Compound; Case; Method; Remark; Displacement of Ca from the lattice site [Å]
4H-SiC; substitutional calcium on the carbon site, 4H, C(h) site, q = +2, Ca off-site after relaxation; r²SCAN; rough, as its electronic state depends on the k-points; 0.97